Simulation summary

- Nb0.5Ta0.5C in Fm-3m, random alloy: DFT-r2SCAN mixing enthalpy -4.1 meV atom⁻¹, solid-solution interaction parameter W -0.033 eV per shared site, ρ_calc 11.06 g/cc, volume in excess of the Vegard's law prediction 0.0 %
- Al1.5Co0.5O3 in R-3c, random alloy: DFT-r2SCAN mixing enthalpy 17.6 meV atom⁻¹, solid-solution interaction parameter W 0.235 eV per shared site, ρ_calc 4.61 g/cc, volume in excess of the Vegard's law prediction 0.3 %
- Ag0.25Cu1.75CdGeS4 in Pmn2_1, random alloy: DFT-r2SCAN mixing enthalpy 3.8 meV atom⁻¹, solid-solution interaction parameter W 0.137 eV per shared site, ρ_calc 4.65 g/cc, volume in excess of the Vegard's law prediction -0.1 %
- Ta0.5Cr0.5 in Im-3m, random alloy: DFT-r2SCAN mixing enthalpy 180.8 meV atom⁻¹, solid-solution interaction parameter W 0.723 eV per shared site, ρ_calc 12.47 g/cc, volume in excess of the Vegard's law prediction 0.8 %
- MoSe1.25S0.75 in P6_3/mmc, random alloy: r2SCAN+rVV10 mixing enthalpy 1.9 meV atom⁻¹, solid-solution interaction parameter W 0.012 eV per shared site, ρ_calc 6.13 g/cc, volume in excess of the Vegard's law prediction 0.6 %
- Sr2V0.625Ti0.375O4 in I4/mmm, random alloy: r2SCAN+U mixing enthalpy -1.8 meV atom⁻¹, solid-solution interaction parameter W -0.052 eV per shared site, net magnetic spin moment μ_spin 0.00 μ_B/atom, ρ_calc 5.10 g/cc, volume in excess of the Vegard's law prediction -0.1 %
- Fe0.5Pd1.5MnAl in I4/mmm, random alloy: DFT-r2SCAN mixing enthalpy 40.3 meV atom⁻¹, solid-solution interaction parameter W 0.429 eV per shared site, ρ_calc 7.93 g/cc, volume in excess of the Vegard's law prediction -0.9 %
- ZnVCrO4 in I4_1/a, random alloy: r2SCAN+U mixing enthalpy 5.3 meV atom⁻¹, solid-solution interaction parameter W 0.074 eV per shared site, net magnetic spin moment μ_spin 0.00 μ_B/atom, ρ_calc 5.26 g/cc, volume in excess of the Vegard's law prediction 0.1 %